Calculated properties

formula & symmetry & case & theory & remark & result & measured \\
\hline
rorisite (CaFCl) & - & Cl$_\text{i}^{0}$ center, 48-site supercell & GGA-PBE & - & theoretical widest gap near the Fermi level 4.922 eV; theoretical gap between filled and empty levels 0.000 eV & - \\
rhombohedral Lu$_2$ScAlO$_6$ & R3 & - & GGA-PBEsol & - & mean electronic relative permittivity 4.349; long-wavelength refractive index (mean over directions) 2.085; birefringence (extraordinary less ordinary index) -0.072 & - \\
Ta5Nb & P2/m & (100) surface, 11.3 Å film & WC & doubtful: it includes the strain energy of another functional's geometry & surface energy 2.88 J/m2 & - \\
monoclinic Hf$_3$SSe$_3$Te$_2$ & Cm & - & rev-vdW-DF2 & - & volume 26.2 Å³/atom & - \\
rhombohedral ordered AlP$_{0.5}$Sb$_{0.5}$ & R3m & V$_\text{P}^{0}$ center, 28-site supercell & GGA-PBE & doubtful & largest shift of a host atom 1.879 Å & - \\
triclinic YScAlN$_3$ & P1 & Sc$_\text{Y}^{0}$ center (site 2 of 2), 24-atom cell, chemical potentials of the pure elements & GGA-PBEsol & doubtful: it relaxed to a cell whose proportions differ from the given one's by over 8% & defect formation energy -0.73 eV & - \\
monoclinic Sn$_2$STe$_2$Se & P2/m & - & PBE+D3(BJ) & - & density of states within about 0.4 eV of the Fermi level 0.348 states/eV per atom & - \\
orthorhombic MnFePdPt$_5$ & Amm2 & - & MACE-MPA-0 (machine-learned potential) & - & volume 15.1 Å³/atom & - \\
SrAlGeH & P3m1 & - & r²SCAN & - & volume 19.4 Å³/atom & - \\
CoNiAl2 & Pmma & (100) surface, 4.0 Å film & MEAM (force field) & - & surface energy 1.49 J/m2 & - \\
hexagonal RhAlO$_3$ & P6$_3$/mmc & - & GGA-PBEsol & - & lattice constant a 3.121 Å; lattice constant c 11.71 Å & - \\
tetragonal LaFe$_2$P$_2$ & I4/mmm & (101) surface plane, film thickness 3.6 Å & GGA-PBE & doubtful & density of states within about 0.2 eV of the Fermi level 1.758 states/eV per atom & - \\
rhombohedral PtAu & R$\bar{3}$m & (10$\bar{1}$0) surface plane, film thickness 4.1 Å & GGA-PBEsol & - & density of states within about 0.2 eV of the Fermi level 1.010 states/eV per atom & - \\
monoclinic Co$_3$NiSi$_2$ & P2$_1$/m & - & LDA & - & elastic Debye temperature 582.2 K & - \\
tetragonal ScNi$_2$Si$_2$ & I4/mmm & (100) surface plane, film thickness 5.7 Å & GGA-PBE & - & surface energy 1.89 J/m2 & - \\
trigonal InGa$_3$TeS$_3$ & P3m1 & - & PBE+D3(BJ) & doubtful: the gap is so narrow that the bands may be inverted & mean electron mass 0.14 m_e & - \\
rhombohedral Li$_3$AgH$_4$F$_8$ & R$\bar{3}$m & - & GGA-PBEsol & - & volume 9.9 Å³/atom & - \\
hexagonal CoZn & P6$_3$/mmc & (10$\bar{1}$0) surface plane, film thickness 4.5 Å & GGA-PBE & - & mean distance to the nearest neighbour 2.407 Å; distance between the film's outermost nuclei 2.772 Å; shortest distance between two atoms 2.317 Å & - \\
orthorhombic GaAl$_2$P$_3$ & Imm2 & (100) surface plane, film thickness 5.8 Å & GGA-PBEsol & - & ionization energy 5.58 eV & - \\
orthorhombic ordered Sn$_{0.25}$Si$_{0.75}$O$_2$ & Cmmm & - & HSE06@PBE & - & theoretical widest gap near the Fermi level 5.752 eV; theoretical gap between filled and empty levels 5.752 eV & - \\
Nb2AsP & Pc & (010) surface, 14.3 Å film & PET-MAD-S 1.6 (machine-learned potential) & - & surface energy 1.93 J/m2 & - \\
tetragonal LaY$_3$P$_4$ & I4/mmm & (100) surface plane, film thickness 14.4 Å & GGA-PBE & - & surface energy 0.65 J/m2 & - \\
Heusler MnCo$_2$Si & Fm$\bar{3}$m & - & GGA-PBEsol & - & lattice constant a 5.560 Å; density 7.764 g/cm³; mean distance to the nearest neighbour 2.407 Å; shortest distance between two atoms 2.407 Å & a = 5.654 Å \\
orthorhombic CrB & - & (001) surface plane, film thickness 8.7 Å & GGA-PBEsol & doubtful: differences from other cells or methods may come from unequal k-meshes, smearings or other settings & largest spin moment on one atom 1.017 μB & - \\
tetragonal Y$_2$NiPtSb$_2$ & P$\bar{4}$m2 & - & GGA-PBE & - & density 8.165 g/cm³; mean distance to the nearest neighbour 2.794 Å; mean distance from Ni to its 8 nearest neighbours 2.784 Å; mean distance from Pt to its 8 nearest neighbours 2.846 Å & - \\
monoclinic HfZr$_4$C$_2$N$_3$ & Cm & O$_\text{C}$ center (next to 2 Hf and 4 Zr), site fraction 1/6 & GGA-PBE & - & density of states within about 0.4 eV of the Fermi level 0.271 states/eV per atom & - \\
orthorhombic Ge$_2$PBr & Pmn2$_1$ & - & GLLB-SC & - & theoretical band gap 1.74 eV & - \\
orthorhombic HfTaNbC$_3$ & Imm2 & - & r²SCAN & doubtful: it includes the strain energy of another functional's geometry & energy of formation -0.89 eV/atom & - \\
In2GaSb3 & Imm2 & (100) surface, 6.8 Å film & r²SCAN & - & electron affinity 4.40 eV & - \\
rock-salt ZrN & - & (001) surface plane, film thickness 13.8 Å & PET-OMat-S (machine-learned potential) & - & surface energy 1.16 J/m2 & - \\
Rh2O3(II)-type In$_2$O$_3$ & - & (100) surface plane, film thickness 8.0 Å & GGA-PBEsol & - & electron affinity 4.61 eV & In2O3 (Ia-3): electron affinity 4.5 eV \\
monoclinic Bi$_3$SbSe$_2$Te$_4$ & Cm & (010) surface plane, film thickness 4.3 Å & GGA-PBEsol & - & mean distance to the nearest neighbour 2.738 Å; distance between the film's outermost nuclei 4.771 Å; shortest distance between two atoms 2.622 Å & - \\